formula; symmetry; method; number of electrons in occupied 5d states per Pt atom; normalized first moment of the occupied Pt 5d projected density of states about EF [eV]; number of electrons in occupied 3d states per Cu atom; normalized first moment of the occupied Cu 3d projected density of states about EF [eV]; number of electrons in occupied 3d states per Zn atom; normalized first moment of the occupied Zn 3d projected density of states about EF [eV]
PtCu2Zn8; Imm2; r²SCAN; 9.4; -3.57; 9.8; -3.35; 10; -7.73